Computed values

compound & symmetry & theory & result \\
\hline
V2Ca3O8 & R-3m, #166 & DFT (r2SCAN) & shortest V–O bond length 1.68 angstrom; shortest Ca–O bond length 2.23 angstrom \\
Mo2ScO6 & P21, #4 & r2SCAN+U & rigidity modulus 95.6 GPa; Young modulus 250 GPa; Poisson's coefficient ν 0.31; theoretical density 5.28 g/cm^3; B 214 GPa; universal anisotropic index 1.5 \\